{"formula": "splitting of CNC(CH2)NC* into co-products CH2CNC* and CN* on the (0001) face of ruthenium", "xc": "rev-vdW-DF2", "remark": "this method missed its lab check", "energy barrier for the surface reaction from the adsorbed initial state [eV]": 1.08}
{"formula": "the reaction SiC* → C* + Si* on Mo(110)", "xc": "rev-vdW-DF2", "remark": "this method missed its lab check", "energy barrier for the surface reaction from the adsorbed initial state [eV]": 0.30}